HSE06 gives N_O near the interface of SiO2 with the polar (0001) and (000-1) faces of 4H-SiC (0.9 Å into the amorphous SiO2 from interface 1, the Si face (0001) of 4H-SiC against SiO2, site bonded to 2 Si) (remark: one site in one model; one charge is only metastable; its rebonding leaves an atom further out short of a bond; not converged with the cell's size; this method missed its lab check) a fixed-geometry +2 → +1 level above the valence-band edge of 4H-SiC of 0.41 eV, an energy gained by relaxing the defect in charge state +1 from the geometry of charge state +2 of 0.72 eV and a 1D configuration coordinate offset ΔQ, charge states +2/+1 of 1.4 amu^½ Å.